Calculated properties

Calculations on the (001) surface of BaPd4Ge4 (I4/m) (7.2 Å film) with PBEsol yield a surface energy of 0.8 J/m².
Calculations on the (111) surface plane of CrCo₃ (Pm3̄m, cubic) (film thickness 6.0 Å) with r2SCAN (remark: doubtful: it includes the strain energy of another functional's geometry) yield a surface energy of 2.3 J/m².
Calculations on the (110) surface plane of MgRuRhSi (F4̄3m, cubic) (film thickness 6.3 Å) with r2SCAN yield a surface energy of 1.9 J/m².
Calculations on the (110) surface plane of Hf₂ZnIn (P4/mmm, tetragonal) (film thickness 6.4 Å) with r2SCAN yield a surface energy of 1.6 J/m².
With r2SCAN, we obtain for the (001) surface plane of Zr₂BN (Cmcm, orthorhombic) (film thickness 12.7 Å) a surface energy of 2.6 J/m².
With rev-vdW-DF2, we obtain for the (110) surface plane of Hf₄VC₅ (I4/mmm, tetragonal) (film thickness 9.1 Å) (remark: doubtful: it includes the strain energy of another functional's geometry) a surface energy of 1.9 J/m².
Calculations on the (110) surface plane of MnFe₂CoNi₂ (P4mm, tetragonal) (film thickness 5.2 Å) with MEAM (force field) yield a surface energy of 2.0 J/m².
With PBEsol, we obtain for the (101̄0) surface plane of YAgAl₄Ge₂ (R3̄m, rhombohedral) (film thickness 4.9 Å) a surface energy of 1.2 J/m².
Calculations on the (001) surface plane of Au₄Cu₄Ge (I4/mmm, tetragonal) (film thickness 5.7 Å) with r2SCAN yield a surface energy of 1.1 J/m².
Calculations on the (110) surface of Ti3MoRu2 (P4/mmm) (8.7 Å film) with PET-OMat-S (machine-learned potential) yield a surface energy of 2.4 J/m².
With EAM (force field), we obtain for the (010) surface plane of TaCo₆Al₅ (Cmmm, orthorhombic) (film thickness 12.2 Å) a surface energy of 1.1 J/m².
Calculations on the (101̄0) surface plane of ReB2-type ruthenium diboride (film thickness 5.0 Å) with r²SCAN+rVV10 (remark: doubtful: it includes the strain energy of another functional's geometry) yield a surface energy of 2.7 J/m².
Calculations on the (100) surface of Ti2RuB2 (P4/mbm) (5.8 Å film) with PBEsol yield a surface energy of 3.8 J/m².
With SevenNet-0 (machine-learned potential), we obtain for the (010) surface plane of Ru₂AgCu₃ (Amm2, orthorhombic) (film thickness 6.3 Å) a surface energy of 1.7 J/m².
Calculations on the (112̄0) surface plane of RbTlI₂ (R3m, rhombohedral) (film thickness 7.4 Å) with r²SCAN+SOC (remark: doubtful: it includes the strain energy of another functional's geometry) yield a surface energy of 0.2 J/m².
With PBEsol, we obtain for the (110) surface of Mg2SeTe (P4/mmm) (17.1 Å film) a surface energy of 0.2 J/m².
Calculations on the (110) surface plane of SrAuBi (F4̄3m, cubic) (film thickness 10.0 Å) with BEEF-vdW (remark: doubtful: it includes the strain energy of another functional's geometry) yield a surface energy of 0.5 J/m².
Calculations on the (010) surface plane of MgRh₂Zn₃ (P2₁/m, monoclinic) (film thickness 8.1 Å) with HSE06 (remark: doubtful: it includes the strain energy of another functional's geometry) yield a surface energy of 1.5 J/m².
With WC, we obtain for the (0001) surface plane of Cu₆Al (R3̄m, rhombohedral) (film thickness 14.3 Å) (remark: doubtful: it includes the strain energy of another functional's geometry) a surface energy of 2.0 J/m².
With PBEsol+D3(BJ), we obtain for the (101̄1) surface plane of elemental bismuth (Bi) (P6₃/mmc, hexagonal) (film thickness 7.7 Å) (remark: doubtful: it includes the strain energy of another functional's geometry) a surface energy of 0.7 J/m². When Bi (phase not stated) is measured, the mean surface energy is 0.55 J/m² (523 K, approximate value).
With PBEsol, we obtain for the (101) surface plane of Ta₂VMo₃ (P4/mmm, tetragonal) (film thickness 9.0 Å) a surface energy of 3.4 J/m².
Calculations on the (11-20) surface of Cr2ZnC (R-3m) (7.0 Å film) with PBEsol yield a surface energy of 2.8 J/m².
With PBEsol, we obtain for the (010) surface plane of Sr₂Ag₂Ge (C2/c, monoclinic) (film thickness 8.9 Å) a surface energy of 0.8 J/m².
With r²SCAN+rVV10, we obtain for the (001) surface of FeTi2O5 (Cmcm) (10.0 Å film) (remark: doubtful: it includes the strain energy of another functional's geometry) a surface energy of 1.4 J/m².